We ran HSE06+D3 on an atomically thin sheet of InSbSe3 in P3m1, #156 (thickness of 2 layers) (remark: doubtful) and found that its CBM depth below vacuum is 4.32 eV. When Mo2N3(010) in Cm, #8 (slab thickness = 4.3 Å) is calculated with r2SCAN meta-GGA, the avg. NN distance r_NN is 1.914 angstrom, the film thickness measured between the outermost atomic centers is 2.745 angstrom and the shortest interatomic distance d_min is 1.835 angstrom.